Calculated properties

(111) face of silicon with F at a coverage of 0.9 nm⁻² substituting for Cl in an original termination of one Cl per outermost atom, recoil ejection of SiF from the surface, single 7.732 eV recoil event, entire SiF fragment knocked perpendicularly away from the surface, initially held by 3 Si–Si bonds with its Si atom 2.07 Å lower than the highest atom, lateral cell area 1.15 nm², 0 K; r2SCAN molecular dynamics; kinetic energy of the SiF centre-of-mass motion normal to the surface after 113.59 fs: 0.96 eV; kinetic energy of the SiF centre-of-mass motion normal to the surface after 139.74 fs: 0.79 eV